First-principles data

We ran MACE-MPA-0 (machine-learned potential) on orthorhombic Ga6SbBi5 in Pmm2, No. 25 (+1.6% uniaxial strain along [100]) and found that its mean atomic volume is 32.3 Å^3/atom. We ran PET-MAD-S 1.6 (machine-learned potential) on monoclinic ordered Ga0.75Al0.25N in Cm, No. 8 (+2% biaxial strain in the (100) plane) and found that its strain energy is 11.95 meV atom⁻¹ and its mean in-plane stress (negative in compression) is 8.287 GPa.